Within r2SCAN meta-GGA, orthorhombic TiV3Ge2Si6 in C222, orthorhombic is found to have a density of 5.32 g/cm³, an energy above competing phases of 106 meV/atom and a states at Fermi level of 0.42 per eV per atom.

Within r2SCAN meta-GGA, orthorhombic InGa2AlBi2Sb2 in Pmm2, orthorhombic is found to have a density of 6.11 g/cm³, an energy above competing phases of 23 meV/atom, a cohesive energy of 2.79 eV/atom and a states at Fermi level of 0.00 per eV per atom.

Ba10Au5Al in Fmm2 was studied in r2SCAN meta-GGA, where its density equals 6.36 g/cm³, its energy above competing phases equals 55 meV/atom, its cohesive energy equals 3.07 eV/atom and its states at Fermi level equals 0.82 per eV per atom.

Within r²SCAN+rVV10, rhombohedral SnBi8Se in R-3m, rhombohedral is found to have a density of 9.65 g/cm³, an energy above competing phases of 96 meV/atom, a cohesive energy of 2.65 eV/atom and a states at Fermi level of 0.12 per eV per atom.